With HSE06, we obtain for the (110) surface plane of SnPtO$_{4}$ (I4$_{1}$md) (11.6 Å film) a specific surface energy of 1.68 J m⁻². With PET-MAD-S 1.6 (machine-learned potential), we obtain for the (010) surface plane of Mg$_{2}$TaN$_{3}$ (C2/m) (4.6 Å film) a specific surface energy of 3.70 J m⁻².